DFT results

The reaction Si-O-H* + GaMe3 → Si-O-GaMe2* + CH4 (next cycle's ligand exchange; following O-H* + SiCl4 → O-SiCl3* + HCl and then O-SiCl3* + H2O → O-SiCl2(OH)* + HCl and then O-SiCl2(OH)* + H2O → O-SiCl(OH)2* + HCl and then O-SiCl(OH)2* + H2O → O-Si(OH)3* + HCl; the grafted Si is bonded to one O of the surface) on α-cristobalite SiO2(101) with 4.9 single silanols per nm² (1.63 nm² cell) was studied in HSE06-D3(BJ)//r2SCAN+rVV10, where its computed energy gap of the unreacted thin slab including surface states equals 7.65 eV, its ε_HOMO of the starting slab relative to the vacuum level equals -8.90 eV, its slab LUMO energy relative to vacuum before the reaction step equals -1.25 eV, its computed E_gap (thin slab, incl. surface states, TS) equals 6.11 eV, its computed thin-slab E_g including surface states after reaction and desorption of any gaseous byproduct equals 6.12 eV and its position of the slab's highest filled level on the vacuum scale following the reaction and release of any volatile product equals -7.52 eV.

The reaction H2O(g) → OH* + H* (dissociative adsorption) at facing atoms of two dimer rows (bare Si and bare Si) on bare Si(001) slab with 2×1 surface periodicity (2.36 nm² surface cell) was studied in HSE06-D3(BJ)//r2SCAN+rVV10 (remark: a state with two lone dangling bonds may have a lower, spin-polarized form; its k-points omit Γ, so the gap may be too wide), where its computed gap between the highest occupied and lowest unoccupied levels of the thin slab bearing the adsorbed products (surface states included) equals 0.92 eV.